compound; case; method; remark; ¹¹⁵In nuclear quadrupole coupling constant (C_Q) [MHz]
amorphous InGaZnO₄; "In atom (bonded to 6 O; 3.02 Å from the defect) at interstitial H (charge +1; as a hydroxyl; nearest metals Ga at 2.5 Å, Zn at 2.5 Å, Zn at 2.7 Å, Ga at 2.8 Å and Ga at 3.0 Å)"; HSE06 on r²SCAN geometries; "such values missed their lab check, which had only other elements; a learned potential made the glass; includes a lasting rearrangement of the glass"; 212